SnSSe (P3m1)
functional: PBE+D3(BJ)
C33: 31.97 GPa
C44: 11.58 GPa

HfMoS2Te2 (P3m1), -1.6% biaxial strain parallel to (0001)
functional: rev-vdW-DF2
density of states within about 0.2 eV of the Fermi energy: 0.440 states/eV per atom
strain energy E_s: 5.570 meV per atom
direction-averaged in-plane stress σ_ip (positive for tension): -2.134 GPa

AuBi2PdSn6 (P2), +1.2% biaxial strain parallel to (100)
functional: PBEsol
maximum distance from Pd to its first-shell neighbors: 2.879 Å
ε_⊥ (normal to the (100) plane): -1.243 %

TlInP2 (R3m), +2% biaxial strain in the (11-20) plane, other dimensions held
functional: PBE
mean NN distance: 2.631 Å
minimum first-shell coordination distance d_min of P: 2.621 Å
maximum distance from P to its first-shell neighbors: 2.693 Å

BiCdLi (P4/nmm)
functional: r²SCAN
min. optical phonon freq. at Γ (imag. as negative): 33.58 cm-1

CrHfN3Ti (P3m1)
functional: MACE-MPA-0 (machine-learned potential)
remark: not the ground state
volume: 9.8 Å³/atom

Ru3Ta (Pm-3m), uniaxial strain ∥ [110]: +1%
functional: r²SCAN
density of states within about 0.2 eV of the Fermi energy: 1.066 states/eV per atom
Fermi-surface average of v_F: 5.010 10⁵ m/s

V2W3N5 (P-6m2)
functional: PET-MAD-S 1.6 (machine-learned potential)
bulk modulus: 329 GPa